When undoped MgSiO3 (enstatite, Pbca) is measured, the band gap is 8.8 eV (300 K, normal-incidence specular reflectance). r2SCAN gives the point defect Pb_Si in akimotoite (magnesium metasilicate) (space group R-3, no. 148) (1 out of 8) a computed maximum gap around the Fermi energy of 3.940 eV and a computed energy gap between occupied and unoccupied states of 3.940 eV.